Calculated properties

T-phase (P42/nmc) HfO2 (112) film with 8 layers of metal ions and vacuum on both sides, indexed with a = 3.6 Å, b = 3.6 Å, c = 5.2 Å, O adatoms in a peroxo configuration, 1 per 36 Å² cell on each face; r²SCAN+rVV10 (remark: not checked against measurements); cation Bader charge averaged over cation layer 7 (layer 1 at the face with the higher vacuum level): 2.64 e; cation Bader charge averaged over cation layer 8 (layer 1 at the face with the higher vacuum level): 2.61 e